DFT results

[scalar-relativistic r2SCAN] an isolated pair of neutral Ti and Kr atoms, lowest electronic state found, positive if the Kr end is positive: dipole moment function μ(R) at R = 2 Å = 1.97 D, dipole moment function μ(R) at R = 2.2 Å = 2.26 D, dipole moment function μ(R) at R = 2.4 Å = 2.25 D, dipole moment function μ(R) at R = 2.6 Å = 2.05 D, dipole moment function μ(R) at R = 2.8 Å = 1.73 D, dipole moment function μ(R) at R = 3 Å = 1.37 D
[B2GP-PLYP-D3(BJ)//ωB97X-D3(BJ)] gas-phase ion-pair formation e⁻ + Ru(C4H6) → Ru⁻ + 1,3-C4H6⁺ + e⁻, ligand: butadiene (remark: not checked against measurements; an atom's spin-orbit lowering may be too small): 0 K thermochemical limit for the reaction = 10.49 eV
[optB88-vdW//r2SCAN+rVV10] bare Pt(111) slab, reaction [C2H4O]H* + MoO2Cl2 → [C2H4O]MoO2Cl* + HCl at a full inhibitor layer of ethanol (bound by EtOH → C2H5O* + ½ H2; 4.2 per nm²), less one molecule per cell,, 1.67 nm² of surface per supercell (remark: not checked against measurements; a higher saddle may lie on the way; a lower path may exist; an unconfirmed saddle): energy of the transition state with respect to the separated reactants = 0.03 eV, activation barrier from the adsorbed state = 1.01 eV
[DFT-HSE06] Al₅Y₃O₁₂ garnet, interstitial C (Cᵢ), chemical potentials referenced to the elemental phases (remark: a lower state may be missing; not checked against measurements): formation energy (charge -1, Fermi level at VBM) = 11.54 eV, formation energy (charge -2, Fermi level at VBM) = 16.32 eV
[HSE06 ΔSCF on r2SCAN+rVV10 geometries] amorphous SiO₂ with 4.1 Si-CH₃ groups/nm², surface Si atom (bonded to 3 O, and to O of the adsorbate; 1.5 Å below the adsorbate-free surface's top heavy atom) beside reacted acetone (turned into C4H9O (with CH3 from the slab, on Si)), at a coverage of 0.69/nm² (remark: its lab check passed, but had no case like this; one small patch, and a learned potential made the glass; other products may be lower): Si 2p3/2 XPS peak position on a binding-energy scale zeroed at the adsorbate-free surface's vacuum level and calibrated with one measured line = 107.83 eV, Si 2p3/2 binding energy shift relative to the substrate peak = -0.27 eV
[HSE06 (partly with r2SCAN force constants) + T-matrix and Boltzmann transport] α-Ge, substitutional Sb (Sb_Ge), +1 charge state, 1 × 10²⁰ defects per cm³, excluding phonon scattering by free carriers (remark: the same calculation in r2SCAN missed its lab check on dopants that give free carriers): decrease in the lattice contribution to the thermal conductivity at 300 K = 18 %, increase in thermal resistivity at 300 K = 3.3 m K/kW
[r2SCAN+rVV10] initially bare Si(100), with buckled dimers (p(2×2)), after adsorbing 13.5 Br per nm², 1.18 nm² cell (remark: a rebuilt layer, which a real surface needn't reach; this method missed its lab check on level shifts): E_HOMO of the slab (vs. vacuum level) = -6.15 eV, E_CBM − E_vac of the slab = -4.62 eV
[harmonic transition-state theory on r2SCAN+rVV10//rev-vdW-DF2] the reaction Ru(Me-amd)2(CO)2* → Ru(CH3NC(CH3)NCH2)(Me-amd)(CO)2* + H* on Ru(10-11), Me-amd: N,N'-dimethylacetamidinate (remark: the same calculation in rev-vdW-DF2 missed its lab check on barriers): log10 of the forward rate coefficient in s⁻¹ at 200 °C = 9.8, log10 of the forward rate coefficient in s⁻¹ at 300 °C = 10.2, log10 of the forward rate coefficient in s⁻¹ at 400 °C = 10.4, lg(k_rev/s⁻¹) at 300 °C, site-normalised, unit coverages = 3.8, log10 of the reaction probability per incident gas molecule at 300 °C = 0.0
[r2SCAN-D4//ωB97X-D3(BJ)] gas-phase oxidative addition WCp2 + NH3 → WH(NH2)Cp2 (remark: the same calculation in ωB97M-V missed its lab check on transition metals' reaction enthalpies; strong spin-orbit coupling is left out): reaction enthalpy ΔH_r (298 K) = -111.3 kJ mol⁻¹
[RPBE] AlN in P6₃mc, #186, wurtzite, [21̄1̄0] tension at a fixed hydrostatic pressure of 4 GPa, other stress components relaxed, stress and strain relative to the hydrostatic state: true stress in tension at 15% strain = 31.8 GPa, true stress in tension at 16.2% strain = 32.3 GPa, true stress in tension at 17.5% strain = 31.8 GPa
[LAK on r2SCAN geometries] a-InGaZnO₄ obtained at a quenching rate of 3 K ps⁻¹, O atom (bonded to 3 Ga; 3.74 Å from the defect) at interstitial H (charge -1; as a hydroxyl; nearest metals Ga at 2.4 Å, In at 2.4 Å, Zn at 2.4 Å, In at 2.7 Å and Ga at 3.4 Å) (remark: such values missed their lab check; a learned potential made the glass; metals trap two of the electrons, and in HSE06 such forms are almost never as stable as charge +1; includes a lasting rearrangement of the glass): C_Q (e²qQ/h) of ¹⁷O = 4.33 MHz
[PBE0-D3(BJ)/SMD//B3LYP-D4] the aqueous cleavage of the As-O bond of As(OH)2-OAs(OH)2 (a cluster model of the native oxide of a III-V compound of As) by H3PO4, 3 further explicit waters, etchant at 1 mol/L, direct path with no adduct (remark: this method missed its lab check; the change with temperature is unreliable): log₁₀(k_TST/s⁻¹) per bond (80 °C, [etchant] = 1 M) = 2.6, log₁₀(k_TST/s⁻¹) per bond (160 °C, [etchant] = 1 M) = 3.0
[r2SCAN+rVV10//rev-vdW-DF2] SiBrCl₃/C49-TiSi₂(021) (Si-terminated, a < c < b) (remark: the same calculation in rev-vdW-DF2 missed its lab check): adsorption energy ΔE_ads (exothermic negative) = -0.39 eV, formation energy referenced to gas-phase HCl, SiH₄, HBr and H₂ = -3.66 eV
[r2SCAN ΔSCF] amorphous ternary oxide containing indium and gallium in a mole ratio of 2 to 1, In atom (neighbours O at 2.10, 2.21, 2.22, 2.22 and 2.33 Å; H at 1.88 Å; nearest metal Ga at 3.04 Å; 1.88 Å from the defect) at an O vacancy holding two H (charge 0; as two H on metals; the missing O was bonded to 3 In and 1 Ga; nearest metals Ga at 1.9 Å, In at 2.2 Å, In at 2.3 Å, In at 2.5 Å and In at 3.4 Å) (remark: not checked against measurements; a learned potential made the glass): In 3d core-level shift (CLS) from the mean In binding energy in the pristine film = 0.40 eV
[r2SCAN+rVV10//rev-vdW-DF2] SiCl₃N(C(CH₃)(NCH(CH₃)₂))(CH(CH₃)₂)* on Ni/Si-terminated NiSi(111) (remark: the same calculation in rev-vdW-DF2 missed its lab check; a lower, chelated state may have been missed): adsorption energy ΔE_ads (exothermic negative) = -1.20 eV, formation energy with respect to gaseous CH₄, NH₃, SiH₄, HCl and H₂ = 3.30 eV
[r2SCAN+SOC] Ni₄YSi in Cmmm, #65, r2SCAN-relaxed structure, c < a < b: ρ₀λ product along a (constant mean free path approximation) = 15.0 ×10⁻¹⁶ Ω m², product of bulk resistivity and electron mean free path for current along b, with constant mean free path = 9.58 ×10⁻¹⁶ Ω m², resistivity–mean free path product for transport along c, constant-λ approximation = 10.4 ×10⁻¹⁶ Ω m², resistivity × mean free path (constant MFP, based on direction-averaged conductivity) = 11.2 ×10⁻¹⁶ Ω m²